Calculated properties

CuPt-ordered InAlP2, -4.5% biaxial strain parallel to (0001)
functional: PBE
remark: without LO-TO splitting
highest-frequency Γ mode without LO–TO splitting: 430 cm-1

hexagonal Ti2SiSn [P-6m2]
functional: PBEsol
density ρ: 5.883 g/cc
average nearest-neighbor distance ⟨dNN⟩: 2.678 Å
unit-cell parameter a: 3.067 Å
unit-cell parameter c: 8.404 Å
mean Sn-site bond distance (CN = 6): 2.895 Å

hexagonal Ag6PAs [P-6m2]
functional: PET-OMAD-S (machine-learned potential)
atomic volume: 17.6 Å3/atom

CoNi4Si10 [R-3m]
functional: GFN1-xTB (tight binding)
atomic volume: 14.6 Å3/atom

hexagonal TiO2 [P6_222]
functional: PBE
ΔHf: -2.99 eV atom⁻¹
lab value: TiO2 (phase not stated): formation enthalpy -939.7 kJ/mol (298.15 K)

rhombohedral CdZn5S6 [R3m], +2% [0001] uniaxial strain
functional: PBEsol
CBM effective mass: 0.16 mₑ

cubic CaNdZnTaO6 [F-43m]
functional: PBE
atomic volume: 12.8 Å3/atom

tetragonal HfCoVSi2 [I-4m2], lattice parameters set to HfCoNiSi2 values
functional: LDA
electronic DOS g(EF): 0.879 states/eV per atom
spin polarization near the Fermi level: -7.12 %
largest single-site spin moment (m_max): 0.568 μ_B

orthorhombic MgCl2 [Pnnm]
functional: HSE06
theoretical energy gap: 6.41 eV
lab value: MgCl2 (R-3m): band gap 9.2 eV

PbSi2Ge3 [P3m1]
functional: PET-OMat-S (machine-learned potential)
lowest q = 0 optical phonon frequency ν_opt (minus sign if imaginary): 36.73 cm-1

trigonal Mn2BiCl [P3m1], 1.5 GPa
functional: revPBE
largest single-site spin moment (m_max): 3.970 μ_B

monoclinic NbW2CN2 [C2], under +2.25% shear between [100] and [010]
functional: PBEsol
theoretical energy gap: 0.00 eV